Simulation summary

Within r²SCAN, NaMg4Os2H13 in P63/mmc is found to have a ΔE(VB1–VB2) of 0.00 eV.
intermetallic Y<sub>3</sub>Cu<sub>2</sub>Ga in P4/mmm, no. 123 was studied in r²SCAN, where its interband imaginary permittivity ε″ at 3 eV equals 12 and its interband imaginary permittivity ε″ at 5 eV equals 7.5.